Calculated properties

compound  case  theory  remark  core-level Ru 3d5/2 binding energy (from the Fermi level, calibrated to one measured line) [eV]  core-level Ru 3d5/2 binding-energy shift (relative to the substrate's own line) [eV]  initial-state part of the Ru 3d5/2 shift (relative to the substrate's own line) [eV]  final-state (screening) part of the Ru 3d5/2 shift (relative to the substrate's own line) [eV]
O(2×2)/Ru(0001) surface with hcp-site O at 1/4 ML coverage  surface Ru atom (bonded to 9 Ru, and to O and C of the adsorbate; 1.2 Å below the adsorbate-free surface's top heavy atom; one of 2 alike) beside reacted RuCpEt(CO)2 (split into C7H5O2Ru (on Ru) and C2H5 (on Ru)), θ = 0.99 nm⁻²  r2SCAN ΔSCF on r2SCAN+rVV10 geometries  its lab check passed, but had no case like this; other products may be lower  279.78  -0.21  -0.19  -0.02